First-principles data

Calculations on RhClIBr (#5) with DFT (LDA) (remark: doubtful: it includes the strain energy of another functional's geometry) yield an E_mix (ref. RhClI2 and RhClBr2, both C2/m) of 5.388 meV per atom.